Q: What does B3LYP-D4/C-PCM give for the fourth intermediate in the aqueous cleavage of the Si-O bond of Si(NH2)2(OH)-OSiH3 (a cluster model of silicon oxynitride) by HF with H3O⁺ (3 further explicit waters, etchant at 1 mol/L, its parts already together, associative path; at this point: adduct)?
A: The Si(central)–O(leaving) bond length is 1.779 angstrom, the length of the new Si-F bond is 1.714 angstrom and the new bond–leaving group bond angle is 89 °.

Q: What does ωB97M-V/SMD//B3LYP-D4 with 12 explicit outer waters plus a DLPNO-CCSD(T) correction found without them give for the aqueous equilibrium [Hg(H2O)6]²⁺ + NH3 ⇌ [Hg(NH3)(H2O)5]²⁺ + H2O (remark: the same calculation in ωB97M-V/SMD missed its lab check; the method's mean absolute error on like measurements is 2.3 log units)?
A: The log10 K_assoc at T = 25 °C is 10.1.

Q: What does HSE06+D3(BJ)//r2SCAN+rVV10 give for 2-atom Rh nucleus on a substrate-free MoS2 monolayer with one S vacancy for every 16 top S sites (unreacted with the surface) (remark: the same calculation in r2SCAN+rVV10 missed its lab check; only one of the forms has an atom in the vacancy; the program warned about an electronic state)?
A: The energy of the heaped or upright form less the flat-lying form is 3.29 eV.

Task: estimate the HSE06 on r2SCAN+rVV10 geometries result for GaN:Sc (50 cat%), layered hexagonal structure with the layers fixed flat (clamped to the wurtzite phase's (0001) plane at +1% biaxial strain, one quasi-random Ga24Sc24N48 cell) (remark: this method missed its lab check).
Answer: computed E_gap (counting any defect levels) 2.51 eV

Q: What does r2SCAN+rVV10 give for an isolated slab with 6 metal-atom layers built from bulk antipolar Pbca ZrO2 in the (001) orientation (indexed on a 10.1 × 5.3 × 5.1 Å cell, with 2 H2O taken up on each face per 53 Å² cell) (remark: not checked against measurements)?
A: The vertical distance from cation layer 1 to cation layer 2, counted from the surface and averaged over the upper and lower faces is 2.481 angstrom, the vertical distance from cation layer 2 to cation layer 3, counted from the surface and averaged over the upper and lower faces is 2.541 angstrom and the vertical distance from cation layer 3 to cation layer 4, counted from the surface and averaged over the upper and lower faces is 2.536 angstrom.

Task: estimate the LAK on r2SCAN geometries result for a Ga atom (bonded to 4 O; 2.16 Å from the defect) at an O vacancy (charge +2; the missing O was bonded to 1 In, 1 Ga and 1 Zn; nearest metals Ga at 2.2 Å, In at 2.3 Å, Zn at 2.3 Å, Zn at 2.7 Å and Zn at 3.2 Å) in amorphous InGaZnO4 generated with a cooling rate of 3 K/ps (remark: such values missed their lab check; a learned potential made the glass).
Answer: C_Q(⁷¹Ga) 30.1 MHz

Q: What does r2SCAN on r2SCAN+rVV10 geometries give for an O atom (bonded to C, and to Cu of the surface) of intact adsorbed MeCHO on bare Cu(111) surface (coverage 1.14 per nm²)?
A: The initial-state Bader charge of O (no core hole) is -1.16 e, the final-state partial charge on O from Bader analysis, including the charge of the core hole is -0.77 e and the extra electrons in the adsorbate's Bader volumes with the core hole relative to the ground state (overestimate of charge transfer) is 0.86.

Q: What does hybrid DFT (HSE06) give for an O vacancy near the interfaces of Hf0.5Zr0.5O2 over SiO2 on Si(001) (2.2 Å into the amorphous SiO2 from interface 1, the upper (001) face of Si against SiO2, at a site bonded to 2 Si, Fermi level at the VBM of Si, against O2 molecules) (remark: one site in one model; not checked against measurements)?
A: The defect formation energy in charge state 0 is 5.46 eV.

Task: estimate the ωB97M-V/SMD//B3LYP-D4 result for the aqueous-phase oxidation of SiH2(OH)-Ge(SiH3)3 (a model cluster for SiGe) with H2O2 at the Si-Ge bond (3 further explicit waters, etchant at 1 mol/L, multistep oxidation) (remark: this method missed its lab check; ωB97M-V's barriers for Ge and SiGe are far above those from measured etch rates).
Answer: gas-phase ΔEel part of the activation Gibbs energy at 25 °C 1.8 kJ/mol, implicit-solvent correction to the activation free energy at 25 °C 34.4 kJ/mol, zero-point vibrational energy (ZPVE) contribution to the Gibbs energy of activation at 25 °C 2.2 kJ/mol, finite-temperature enthalpy correction to the Gibbs free energy barrier (without ZPVE) at 25 °C -1.0 kJ/mol and −TΔ‡S (25 °C) 56.1 kJ/mol

Task: estimate the ωB97M-V/SMD//B3LYP-D4 result for the aqueous cleavage of the Si-N bond of Si(OH)3-NHSiH3 (a cluster model of silicon nitride) by HO2⁻ (keeping its O-O bond) (3 further explicit waters, etchant at 1 mol/L, associative path) (remark: this method missed its lab check; ωB97M-V's Si-N barriers are far below those from measured etch rates).
Answer: activation free energy at 25 °C (largest rise from the reactants or any earlier minimum) 52.0 kJ/mol, lg(k/s⁻¹) per bond from Eyring theory at 25 °C and c(etchant) = 1 mol/L 3.7 and log10 of the bimolecular Eyring rate constant per bond (L mol⁻¹ s⁻¹, 25 °C, dilute limit) 6.0

Task: estimate the unimolecular rate theory on ωB97M-V//PBE0-D3(BJ) result for gaseous CHCCHCCHCHO (10 Pa in 100 Pa of N2) (remark: this method missed its lab check on main-group rates; faster routes may be missing).
Answer: log10 of the upper limit to the total single-step unimolecular decomposition rate in s⁻¹ at 100 °C -22.3, log10 of the upper limit to the total single-step unimolecular decomposition rate in s⁻¹ at 200 °C -13.5, log10 of the upper limit to the total single-step unimolecular decomposition rate in s⁻¹ at 300 °C -7.8, log10 of the upper limit to the total single-step unimolecular decomposition rate in s⁻¹ at 400 °C -3.9 and minimum possible temperature for the overall single-step unimolecular decomposition rate to reach 0.01 s⁻¹ 460 °C

Task: estimate the hybrid DFT (HSE06) result for ZrO2:Dy (18.8 cat%) in the monoclinic P21/c phase with compensating V_O on 4.69% of sites (stress-free, one quasi-random Zr26Dy6O61 cell) (remark: not checked against measurements; 4f levels left out).
Answer: computed E_gap (counting any defect levels) 5.23 eV

Task: estimate the optB88-vdW//r2SCAN+rVV10 result for CF3COOH adsorbed on amorphous Al2O3 film surface with an areal OH density of 7.2/nm² (1.11 nm² cell) (remark: not checked against measurements; one patch of a glass that a learned potential made; the slab has a lower form).
Answer: molecular E_ads, negative for exothermic adsorption -1.39 eV

Task: estimate the r2SCAN+rVV10 result for one Kr atom in amorphous HfO2 (remark: not checked against measurements; a learned potential made the glass).
Answer: solution energy at the most stable site (relative to the free gas, negative if bound, median of 5 cells) 2.22 eV and zero-point-corrected solution energy at the lowest-energy site (gas-phase reference, negative when bound, median over 5 cells) 2.25 eV

Task: estimate the ωB97X-D3(BJ) result for gaseous TiCl2(NH2)2 (name: diamidodichlorotitanium).
Answer: Ti(center)–Cl(ligand) distance 2.209 angstrom, Ti(center)–N(ligand) distance 1.854 angstrom, Cl–Ti–Cl angle 112 °, minimum Cl-Ti-N angle 109 °, largest Cl–Ti–N bond angle 110 ° and N–Ti–N angle 106 °

Q: What does LAK give for Zr2Au2In (space group P4/mbm) (r2SCAN structure)?
A: The resistivity–mean free path product for transport along a, constant-λ approximation is 27.0 ×10⁻¹⁶ Ω m², the resistivity–mean free path product for transport along c, constant-λ approximation is 12.0 ×10⁻¹⁶ Ω m² and the ρλ product (constant mean free path, from the direction-averaged conductivity) is 19.0 ×10⁻¹⁶ Ω m².

Task: estimate the r2SCAN+rVV10 result for an inhibitor layer of butanethiol (bound by BuSH → C4H9* + S* + ½ H2) on pristine W(110) (1.48 nm² cell) (remark: this method missed its lab check on layers' densities and losses; the first product reacted further; this form may be reached only by further steps).
Answer: coverage at saturation, defined by site exhaustion or by further molecules gaining over 1.5 eV less than the first 2.7 molecules per nm²

Task: estimate the r2SCAN-D4//ωB97X-D3(BJ) result for the reaction HfH3Cl(g) → HfH3(g) + Cl(g) (remark: not checked against measurements).
Answer: bond dissociation energy at 0 K 5.61 eV

Task: estimate the ωB97M-V//ωB97X-D3(BJ) result for the gas-phase dissociation Sn(iPr)(NMe2)2⁺ → Sn(iPr)(NMe2)⁺ + NMe2 (remark: not checked against measurements).
Answer: E_diss at 0 K 2.37 eV

Task: estimate the DFT (r2SCAN) result for an N dangling bond (backed by three Ga) near the interface of Si3N4 on the polar faces of GaN (0.8 Å into the GaN from interface 2, the N face, (000-1), of GaN against Si3N4, total charge 0, reaction: N-H + H′2 → N-H′ + HH′) (remark: one path at one site in one model; an end point may not be fully relaxed; not checked against measurements).
Answer: final-state energy relative to the isolated neutral passivated site and gas-phase H2 0.37 eV

Task: estimate the a collision-limit estimate on r2SCAN-D4//PBE0-D3(BJ) with Lindemann falloff result for the gas-phase reaction BHCl2 → BHCl + Cl (remark: not checked against measurements).
Answer: upper-limit log10 k (k in s⁻¹) at 300 °C with 100 Pa of N2 as bath gas -32.5

Q: What does r2SCAN+rVV10 give for the band of the Ge-Si stretch of SiH3 bonded to Ge (mixed with the motion of the slab's own bonds; one mode per cell) at the reacting site after the step Si2H6(g) → SiH3* + SiH3* (at neighbouring atoms of two dimers in one row (bare Si and bare Ge)) on otherwise H-passivated Si(001)-(2×1) surface (2.4 nm² cell) (remark: the product may have lower forms; less sure, as it couples to atoms that were held)?
A: The wave number (harmonic) is 349 1/cm and the harmonic wavenumber after deuteration (H → D) is 337 1/cm.

Q: What does RPBE//rev-vdW-DF2 give for the reaction CHNH* → CNH* + H* on N/Ti-terminated TiN(100) (remark: not checked against measurements)?
A: The ΔE_rxn (species adsorbed separately) is 1.32 eV.

Q: What does hybrid DFT (HSE06) give for a substitutional lead impurity at the gallium site (PbGa) in alpha-gallium sesquioxide (space group R-3c) (with the pure elements as reservoirs) (remark: not checked against measurements)?
A: The midgap formation energy is 3.72 eV, the stable charge state q at midgap EF is 1 e, the defect formation energy of the +1 charge state for EF at the valence band edge is 1.41 eV and the defect formation energy of the -1 charge state for EF at the valence band edge is 8.59 eV.